Computed values

## B3 AlSb
RPBE results
theoretical band gap E_g: 1.32 eV
experiment: band gap = 1.58 eV (indirect)

## Hf2PbCaO6 (P4mm)
MACE-MPA-0 (machine-learned potential) results
atomic volume: 14.3 Å³ per atom

## GaAl2InAs3Sb (P1), ordered P1 structure with 58% unlike-atom pairs
r2SCAN results
heat of formation: -0.43 eV atom⁻¹

## AlV2O4 (Fd-3m), started as Imma
WC results
remark: not the ground state
N(E) within ~0.4 eV of E_F: 0.612 states/eV per atom
spin polarisation in the vicinity of the Fermi level: 43.96 %

## Mn3Si (I4/mmm), cell parameters taken from Mn3Ga
PBEsol results
magnetic moment per atom: 0.23 μB per atom

## MoWO6 (P4/mmm)
PBE results
lowest q = 0 optical phonon frequency ν_opt (minus sign if imaginary): -413.9 1/cm

## Ti3TlNi4O12 (R-3)
PBE+U results
heat of formation: -2.00 eV atom⁻¹

## GaIn2AsSb2 (Imm2), (010) biaxial strain, ε = +3.6%
PBEsol results
lowest q = 0 optical phonon frequency ν_opt (minus sign if imaginary): 41.97 1/cm

## LiSbO2 (C2/c)
SevenNet-l3i5 (machine-learned potential) results
atomic volume: 12.7 Å³ per atom

## LiMgN (Pnma), -4.5% biaxial strain in the (100) plane
PBEsol results
maximum distance from Mg to its first-shell neighbors: 2.165 Å
out-of-plane strain normal to (100): 2.582 %

## TaSiC2 (Pmm2)
PBEsol results
remark: doubtful: it includes the strain energy of another functional's geometry
heat of formation: 0.44 eV atom⁻¹

## MoTa5C3N3 (P3m1)
LDA results
N(E) within ~0.4 eV of E_F: 0.346 states/eV per atom

## BiSbSTe2, sheet
HSEsol results
theoretical band gap E_g: 1.21 eV

## stishovite (SiO2) (P42/mnm)
SevenNet-l3i5 (machine-learned potential) results
relative total energy (C2/c phase taken as zero): 194.8 meV per atom

## IrNi3Ge2Si2 (I4mm), -1% [110] uniaxial strain
PBE results
atomic volume: 13.1 Å³ per atom

## wurtzite ZnS (P63mc)
TASK results
theoretical direct band gap: 3.996 eV
experiment: band gap = 3.91 eV (2H, 2 K, gap at Gamma)

## NaCsHI (P4mm)
WC results
remark: without LO-TO splitting
highest-frequency Γ mode without LO–TO splitting: 767 1/cm

## NbW2TiSi4 (Pmm2)
SCAN results
remark: doubtful: it includes the strain energy of another functional's geometry
heat of formation: -0.18 eV atom⁻¹

## cubic spinel ZnGa2O4
LDA results
theoretical direct band gap: 2.352 eV

## Zn3CdO4 (Cm), -1% [100] uniaxial strain
PBE+D3(BJ) results
hole effective mass (harmonic mean over directions): 0.315 m0

## epsilon-NbN (P63/mmc), started as P63/mmc (form 1)
r2SCAN results
lattice parameter a: 2.980 Å
lattice parameter c: 11.25 Å
calculated density: 8.206 g/cm3
average nearest-neighbor distance: 2.213 Å
shortest distance between niobium and a neighbouring atom: 2.203 Å
experiment: a = 2.959, c = 11.271 Å (ε, hexagonal); NbN (δ, cubic, Fm-3m): density = 8.3 g/cm³

## tetragonal TiPbO3 (P4mm), (001) biaxial strain, ε = -1%
B3LYP results
theoretical band gap E_g: 3.28 eV

## VMoS4 (P-3m1), -0.5% [1-100] uniaxial strain
PBE+D3(BJ) results
strain averaged over the two transverse directions: 0.096 %

## YCu2InO4 (C2/m)
PBEsol results
remark: doubtful
hole effective mass (harmonic mean over directions): 2.653 m0